Calculated properties

compound  system  theory  result
the gas-phase protolysis GeH3OH + H2O → GeH2(OH)2 + H2  -  ωB97X-D3(BJ)  activation entropy at 298 K and 1 bar relative to the separated reactants on the singlet surface -149.3 J/(mol K); ZPE(TS) − ΣZPE(isolated reactants) for the singlet path -1.3 kJ mol⁻¹
the gas-phase ligand exchange WO2Cl2 + SiH2Cl2 → WH(O)2Cl + SiHCl3  -  ωB97X-D3(BJ)  activation entropy at 298 K and 1 bar relative to the separated reactants on the singlet surface -172.7 J/(mol K); ZPE(TS) − ΣZPE(isolated reactants) for the singlet path 4.4 kJ mol⁻¹
the gas-phase oxidative addition Ir(hfac)(CO)2 + CH3CH2I → Ir(C2H5)(hfac)I(CO)2  hfac: hexafluoroacetylacetonate  ωB97X-D3(BJ)  activation entropy at 298 K and 1 bar relative to the separated reactants on the singlet surface -168.0 J/(mol K); ZPE(TS) − ΣZPE(isolated reactants) for the singlet path -5.3 kJ mol⁻¹
the gas-phase oxidative addition Ir(acac)(cod) + CH4 → IrH(acac)(CH3)(cod)  acac: acetylacetonate, cod: 1,5-cyclooctadiene  ωB97X-D3(BJ)  activation entropy at 298 K and 1 bar relative to the separated reactants on the singlet surface -136.3 J/(mol K); ZPE(TS) − ΣZPE(isolated reactants) for the singlet path -1.0 kJ mol⁻¹
the gas-phase ligand exchange V(N(CH3)2)4 + Si2H6 → VH(N(CH3)2)3 + CH3N(CH3)SiH2SiH3  -  ωB97X-D3(BJ)  doublet TS entropy relative to isolated reactants (T = 298 K, p = 1 bar) -195.9 J/(mol K); zero-point energy of the doublet transition state relative to the separated reactants 13.9 kJ mol⁻¹
the gas-phase protolysis Ir(cod)Cp + N2H4 → Ir(NH2NH)(cod) + CpH  cod: 1,5-cyclooctadiene  ωB97X-D3(BJ)  activation entropy at 298 K and 1 bar relative to the separated reactants on the singlet surface -180.4 J/(mol K); ZPE(TS) − ΣZPE(isolated reactants) for the singlet path -5.1 kJ mol⁻¹
gas-phase ligand exchange between ZnCl2 and SiH(CH3)3 to form ZnHCl and SiCl(CH3)3  -  ωB97X-D3(BJ)  activation entropy at 298 K and 1 bar relative to the separated reactants on the singlet surface -144.1 J/(mol K); ZPE(TS) − ΣZPE(isolated reactants) for the singlet path 1.0 kJ mol⁻¹
gas-phase reaction InHCl2 + H2 → InH2Cl + HCl  -  ωB97X-D3(BJ)  activation entropy at 298 K and 1 bar relative to the separated reactants on the singlet surface -108.3 J/(mol K); ZPE(TS) − ΣZPE(isolated reactants) for the singlet path 5.7 kJ mol⁻¹
the gas-phase protolysis SiCl3CH3 + HCl → SiCl4 + CH4  -  ωB97X-D3(BJ)  activation entropy at 298 K and 1 bar relative to the separated reactants on the singlet surface -147.7 J/(mol K); ZPE(TS) − ΣZPE(isolated reactants) for the singlet path 1.8 kJ mol⁻¹
the gas-phase abstraction MoCp2Cl2 + CH3 → MoCp2Cl + CH3Cl  -  ωB97X-D3(BJ)  doublet TS entropy relative to isolated reactants (T = 298 K, p = 1 bar) -136.1 J/(mol K); zero-point energy of the doublet transition state relative to the separated reactants 8.8 kJ mol⁻¹